{"formula": "baddeleyite (O₂Zr)", "case": "substitutional chlorine impurity at the oxygen site next to a substitutional magnesium impurity at the zirconium site, charge state +3, 3-fold coordinated O site, C1 symmetry", "xc": "HSE06 at r2SCAN's lattice", "mean distance from Cl to 2 O neighbours (for the defect's Cl) [Å]": 1.595}